Calculated properties

We ran r²SCAN ΔSCF on r²SCAN+rVV10 geometries on a surface Hf atom (bonded to 3 O, 4 F and H; 2.2 Å below the adsorbate-free surface's top heavy atom) beside intact adsorbed SiH3(NiPr2) on fluorinated monoclinic HfO2(-111), with 18.3 F per nm² (coverage 0.76 per nm²) (remark: its lab check passed, but had no case like this; the surface is metastable, as it has a lower form; a bond of the surface opens; less sure, as electrons probably drifted into a level that the hole pulls down; less sure for a transition metal in a compound) and found that its ΔE$_B$(Hf 4f7/2) relative to the substrate line is 0.53 eV and its screening component of the substrate-referenced hafnium 4f7/2 binding-energy shift is -0.10 eV.

When the etch step (*N)SiCl3 + HF(g) → *NH + SiCl3F(g) (HF breaking the last Si-N back bond; once the site has reacted with 2 HCl) on Cl/NH-terminated β-Si$_3$N$_4$(0001) (6.0 Cl/nm², 6.0 NH/nm²) (1.50 nm² cell) is calculated with r²SCAN+rVV10 (remark: includes the strain of a crowded layer; one edge is a state of the slab's back), the highest occupied orbital energy of the initial slab on the absolute vacuum scale is -6.51 eV, the lowest unoccupied level of the slab relative to the vacuum level before reaction is -1.89 eV and the highest occupied orbital energy ε$_{HOMO}$ of the slab relative to E$_{vac}$ (post-step, any volatile product removed) is -6.28 eV.

When an O atom (bonded to 2 Ga and 2 Zn; to 1 Ga and 2 Zn without the defect; 3.80 Å from the defect) at an O vacancy with one H 2.5 Å away (charge -1; as H on metal; the missing O was bonded to 2 Ga and 2 Zn; the metals nearest to the vacant site are Zn at 1.6 Å, Ga at 2.1 Å, Ga at 2.2 Å, Zn at 2.4 Å and Ga at 3.6 Å) in gallium zinc oxide (amorphous, 2 Ga per 1 Zn) is calculated with DFT (r2SCAN) (remark: such values missed their lab check; a learned potential made the glass; metals trap two of the electrons), the ¹⁷O quadrupolar coupling constant C_Q is -3.22 MHz and the EFG tensor asymmetry is 0.29.

When gaseous SnH2I (name: dihydridoiodotin) is calculated with G0W0@ωB97X-D3(BJ)//ωB97X-D3(BJ) (remark: not checked against measurements), the IE of occupied level 7, numbered from the top with degenerate levels merged is 12.5 eV, the IE of occupied level 8, numbered from the top with degenerate levels merged is 16.1 eV, the IE of occupied level 9, numbered from the top with degenerate levels merged is 16.8 eV and the IE of occupied level 10, numbered from the top with degenerate levels merged is 21.1 eV.

When gallium on the titanium site in Ti$_2$AlN [No. 194] is calculated with PBEsol on r²SCAN geometries (remark: not checked against measurements), the heat of solution of gallium (references: bulk Ga and bulk Ti) is 3.15 eV.

When a Zn atom (bonded to 5 O; 3.44 Å from the defect) at an O vacancy with one H 3.8 Å away (charge -1; as H on metal; the missing O was bonded to 1 In, 1 Ga and 2 Zn; the metals nearest to the vacant site are Zn at 1.6 Å, In at 1.6 Å, Zn at 2.1 Å, Zn at 2.4 Å and Ga at 2.9 Å) in a-InGaZnO (In:Ga:Zn = 1:1:4) is calculated with DFT (r2SCAN) (remark: not checked against measurements; a learned potential made the glass; it may ionize in a larger cell; metals trap two of the electrons, and in HSE06 such forms are almost never as stable as charge +1; without the cell's charged background, about 0.2 eV higher per unit of positive charge; with the core hole its sign may differ), the initial-state chemical shift of the Zn 1s binding energy from its mean in the defect-free film is -0.01 eV and the Zn 1s binding energy shift without final-state effects, relative to the same atom in the absence of the defect is 0.08 eV.

When an O atom (bonded to 3 Ga; 2.84 Å from the defect) at an O vacancy (charge 0; the missing O was bonded to 3 Ga; nearest metals Ga at 1.4 Å, Ga at 1.7 Å, Ga at 2.3 Å, Ga at 3.0 Å and Ga at 3.6 Å) in am-Ga$_2$O$_3$ is calculated with LAK on r²SCAN geometries (remark: such values missed their lab check; a learned potential made the glass), the ¹⁷O quadrupolar coupling constant C_Q is 4.61 MHz.

When the gas-phase protolysis Al(C2H5)2F + HF → Al(C2H5)F2 + C2H6 is calculated with transition-state theory with Eckart tunneling on ωB97M-V//ωB97X-D3(BJ) (remark: this method missed its lab check on rates; overstated, as the saddle lies below the reactants), the log10 P$_{rxn}$ (per collision, T = 100 °C, high-pressure limit) is -1.3, the log10 P$_{rxn}$ (per collision, T = 200 °C, high-pressure limit) is -1.9, the log10 P$_{rxn}$ (per collision, T = 300 °C, high-pressure limit) is -2.3 and the log10 P$_{rxn}$ (per collision, T = 400 °C, high-pressure limit) is -2.6.

We ran r²SCAN+rVV10 on the band of the Hf-Cl stretch of Cl bonded to Hf (mixed with the motion of the slab's own bonds; 2 modes per cell) at the reacting site after the step O-H* + HfCl4 → O-HfCl3* + HCl on OH-terminated Si(111) (one OH per surface Si atom) (1.2 nm² cell) (remark: an idealized termination; the product may have lower forms; less sure, as it couples to atoms that were held) and found that its ω$_{harm}$ (lowest mode of the band) is 341 cm^-1, its ω$_{harm}$ (highest mode of the band) is 373 cm^-1, its harmonic infrared absorption frequency for surface-normal polarisation is 368 cm^-1 and its harmonic vibrational wavenumber for polarisation in the surface plane is 357 cm^-1.

When a bilayer of BiTeCl (Te-Bi-Cl from the bottom) on BiTeCl (Cl-Bi-Te from the bottom) sliding from AcB CaB to AcB AbC stacking (sites lettered from the bottom, anions in capitals) is calculated with DFT (LDA) (remark: not checked against measurements), the fixed lattice constant (a = a$_{monolayer}$) is 4.183 Å, the change in the electrostatic potential step (top vacuum minus bottom vacuum) is 109.3 mV, the switchable out-of-plane polarization P_2D (half the absolute change in dipole per area) is 0.484 pC/m, the barrier height along the sliding path is 29.79 meV per unit cell, the barrier height per unit area along the sliding path is 1.966 meV Å⁻² and the maximum lateral force per unit area during interlayer sliding is 422 MPa.

When a complex of germanium on the silicon site and an oxygen self-interstitial in alpha-quartz silicon(IV) oxide [No. 154] (in its lowest form at each charge) is calculated with hybrid DFT (HSE06) (remark: the supercell may bias an open shell's anisotropy; not checked against measurements), the CTL (0/-1) referenced to the valence band edge, cell volume changed hydrostatically by -1.5% is 3.867 eV, the CTL (0/-1) referenced to the valence band edge, cell volume changed hydrostatically by +1.5% is 3.882 eV, the Fermi level above E$_V$ at which the stable charge state changes between 0 and -1, with -2% biaxial strain in the (001) plane is 3.890 eV, the thermodynamic transition level (0/-1) relative to the valence band maximum, uniaxial stress along [100] giving -1% strain, energetically preferred orientation is 3.873 eV and the thermodynamic transition level (0/-1) relative to the valence band maximum, uniaxial stress along [100] giving +1% strain, energetically preferred orientation is 3.854 eV.

We ran hybrid DFT (HSE06) on an interstitial titanium atom in AlAs (aluminium arsenide) (in the lowest form on its migration path) (remark: not checked against measurements) and found that its one third of the trace of the isotropic elastic dipole tensor, Tr(P)/3, in the +1 charge state with the Fermi energy at the valence-band edge (positive if the defect expands the lattice) is 4.0 eV.

We ran HSE06 on r²SCAN geometries on a Zn atom (bonded to 4 O; 3.55 Å from the defect) at interstitial H (charge -1; as H on metal; nearest metals Zn at 1.6 Å, Zn at 2.4 Å, In at 2.7 Å, In at 3.3 Å and In at 3.4 Å) in indium zinc oxide (amorphous, 2 In per 1 Zn) (remark: such values missed their lab check; a learned potential made the glass; usually not the lowest form at this charge; the sign means little, as η is near 1) and found that its electric quadrupole interaction constant C_Q(⁶⁷Zn) is -20.4 MHz.

When the O knock-on in InGaZnO$_4$ (indium gallium zinc oxide) (layered, Ga/Zn-ordered structure, axes b < a < c, bonded to 2 Ga and 2 Zn, 182-atom cell at 0 K, kicked along [0.73 1 0.09], 38° from pointing at a bonded neighbour, on a line that passes 0.5 Å from the O atom 3.2 Å ahead, one trajectory after a recoil of 15.7 eV) is calculated with RPBE on r²SCAN geometries (remark: not checked against measurements), the total formation energy of the relaxed residual defects is 5.27 eV.

We ran hybrid DFT (HSE06) on a complex of boron on the gallium site and iron on the gallium site in GaN (gallium mononitride) (charge +1, spin 3, about C1 symmetry, nucleus: Ga with 4 N at 1.93 to 1.95 Å, 5.5 Å from the atom with the most spin) (remark: a state with opposed spins is lower; not HSE06's ground state; the isotropic part lacks core polarization) and found that its gallium-69 hyperfine parameter along the principal axis of weakest coupling is -16.1 MHz, its ⁶⁹Ga principal hyperfine coupling constant (second largest in magnitude) is -16.2 MHz and its largest-magnitude principal value of the ⁶⁹Ga hyperfine tensor is -16.5 MHz.

We ran DFT (r2SCAN) on K-for-Ta substitution in amorphous TaB$_2$ (mean over sites) (remark: not checked against measurements; a learned potential made the glass; only 2 sites gave a value; sites were chosen for an easy hop of the host's atom) and found that its vacancy-mediated migration barrier into an adjacent Ta vacancy is 0.88 eV.